First-principles data

- free-standing (-111) slab of monoclinic (P21/c) ZrO$_2$ with 5 cation layers, 6 H$_2$O adsorbed on each surface per 44 Å² cell: LDA on r2SCAN+rVV10 geometries (remark: not checked against measurements) formation energy relative to monoclinic P21/c bulk and gas-phase H$_2$O at 0 K -417.3 meV per cation
- free-standing (111) slab of monoclinic (P21/c) Hf$_{0.5}$Zr$_{0.5}$O$_2$ with 2 cation layers, Hf planes alternating with Zr planes, H$_2$O coverage: 4 per 49 Å² cell on each face: HSE06 on r2SCAN+rVV10 geometries (remark: not checked against measurements) formation energy relative to monoclinic P21/c bulk and gas-phase H$_2$O at 0 K -59.0 meV per cation